Computed values

compound & space group & case & method & result & observed \\
\hline
Pd$_2$CuSn & #156 & - & GGA-PBE & crystallographic density D$_x$ 9.632 g/cm^3; average nearest-neighbor distance 2.665 Å; a-axis lattice constant 3.089 Å; unit-cell parameter c 8.241 Å; mean distance between the palladium site and the 12 closest atoms 2.917 Å & Pd2CuSn (cabriite, Pmmm): density = 10.73 g/cm³ (X-ray density) \\
PtNi$_3$ & #12 & +1% uniaxial strain along [010] & SevenNet-0 (machine-learned potential) & total energy per atom referenced to zero strain 0.835 meV atom⁻¹; σ (uniaxial, tension positive) 2.091 GPa & - \\